Calculations on the (121) surface of Co4Al in I4/m with r2SCAN yield a surface energy of 2.16 J/m2.
With r2SCAN, we obtain for a (310)-oriented Mg₂Cd₃Se₅ surface in Cmc2₁ a surface energy of 0.39 J/m2.
With r2SCAN, we obtain for a (310)-oriented c-Zr₃N₄ surface in I4̄3d (remark: may be polar) a surface energy of 2.29 J/m2.
With r2SCAN+rVV10, we obtain for a (100)-oriented AgAsS surface in Pnma a surface energy of 0.43 J/m2.